We ran HSE06@PBE on K2SeBr6 (potassium hexabromoselenate) (Fm-3m) ([111] axis strained uniaxially by +1%) and found that its computed Eg is 2.4 eV.